Calculations on ordered Sn0.75Si0.25O2 [Pmmm] ((010) biaxial strain, ε = -1%) with rigid-ion Morse (force field) yield an energy relative to the unstrained cell of 3.433 meV/atom and a mean in-plane stress, positive in tension of -5.058 GPa.
With DFT-PBEsol, we obtain for ordered In0.75Ga0.25N [P3m1] ((10-10) biaxial strain, ε = +3.6%) an energy relative to the unstrained cell of 27.86 meV/atom and a mean in-plane stress, positive in tension of 8.480 GPa.